rutile MgF2 (P42/mnm), Ta on Mg's site by r²SCAN → nearest-neighbour Ta–F distance, charge state +3 1.93 Å, displacement of Ta from the lattice site in charge state +3 0.49 Å, nearest-neighbour Ta–F distance, charge state +1 2.05 Å, displacement of Ta from the lattice site in charge state +1 0.01 Å, nearest-neighbour Ta–F distance, charge state 0 2.15 Å, displacement of Ta from the lattice site in charge state 0 0.00 Å